First-principles data

Q: What does GGA-PBEsol give for MgZn3S4 (Pmc21)?
A: The mean atomic volume is 20.0 Å3/atom.

Task: estimate the GGA-PBEsol result for orthorhombic SnPb₃S₄ (#65).
Answer: mean atomic volume 25.2 Å3/atom

Task: estimate the r2SCAN+rVV10 result for trigonal ordered InP₀.₂₅As₀.₂₅Sb₀.₅ (#156).
Answer: calculated energy band gap 0.00 eV

Task: estimate the GGA-PBEsol result for orthorhombic PtNi₂ (#71) (-2% uniaxial strain parallel to [100]).
Answer: mean atomic volume 12.0 Å3/atom